{"formula": "Na2FeOsO6", "sg": "P21/c, No. 14", "xc": "r2SCAN+U", "V/N [Å3/atom]": 10.8}
{"formula": "AuGaSiO5", "sg": "Pnma, No. 62", "xc": "r2SCAN", "V/N [Å3/atom]": 13.7}
{"formula": "Ga2TaO3", "sg": "P4/nmm, No. 129", "xc": "r2SCAN", "enthalpy of formation [eV atom⁻¹]": -1.82}
{"formula": "Ru3Ge", "sg": "P63/mmc, No. 194", "xc": "r2SCAN", "magnetization M [μB/atom]": 0.00}
{"formula": "LaO2", "sg": "C2/m", "xc": "HSE06", "calculated smallest valence-to-conduction band separation at the same k-point [eV]": 1.05}
{"formula": "YSn2TaN4", "sg": "Pbca, No. 61", "xc": "r2SCAN+rVV10", "V/N [Å3/atom]": 15.8}
{"formula": "Zr3Mo2Co2Si2", "sg": "P4/nmm, No. 129", "xc": "r2SCAN", "max. atomic moment [μB]": 1.11, "magnetisation μ_0M [T]": 0.00, "absolute DOS spin polarization at E_F [%]": 0.00, "ferromagnetic stabilization energy relative to the lowest competing magnetic order [meV per magnetic atom]": -18}
{"formula": "CrP2O7", "sg": "P21", "case": "double counting: following, kelvin: 600", "xc": "PBEsol+DMFT at 600 K, paramagnetic", "paramagnetic DFT+DMFT gap [eV]": 0.4, "largest long-time local moment (z component, paramagnetic DMFT) [μB]": 2.00, "largest equal-time local moment ⟨m_z²⟩^(1/2) from dynamical mean-field theory (DMFT) [μB]": 2.32}
{"formula": "MnFe", "sg": "R-3m, No. 166", "case": "(0001)-oriented surface", "xc": "r2SCAN", "surface formation energy [J/m^2]": 2.03}
{"formula": "Mn2Co3Ga", "sg": "R-3m, No. 166", "xc": "r2SCAN", "magnetization M [μB/atom]": 2.15}
{"formula": "ordered Ba1.5Sr0.5AlOsO6", "sg": "Pn-3m, No. 224", "case": "(310)-oriented surface", "xc": "r2SCAN", "remark": "may be polar", "surface formation energy [J/m^2]": 1.44}
{"formula": "Y2ZrO5", "sg": "Pnma, No. 62", "xc": "r2SCAN", "enthalpy of formation [eV atom⁻¹]": -3.82}
{"formula": "La5CoGa2", "sg": "Pbam", "xc": "r2SCAN", "density [g cm⁻³]": 6.40, "energy relative to the most stable decomposition products [meV/atom]": 25, "cohesive energy (E_coh) [eV atom⁻¹]": 4.13, "electronic density of states at the Fermi level N(E_F) [per eV per atom]": 0.81}
{"formula": "Mn8Si", "sg": "P21/m, No. 11", "xc": "r2SCAN", "energy relative to the most stable decomposition products [meV/atom]": 35, "cohesive energy (E_coh) [eV atom⁻¹]": 3.48}
{"formula": "Heusler Ni2ZrGa", "sg": "Fm-3m", "observed": "superconducting temperature 2.83 K (Heusler, specific heat)", "xc": "isotropic Eliashberg theory in r2SCAN", "T_c (iso. Eliashberg, r2SCAN) [K]": 9.1}
{"formula": "NbGe5", "sg": "P-1, No. 2", "xc": "r2SCAN", "V/N [Å3/atom]": 20.4}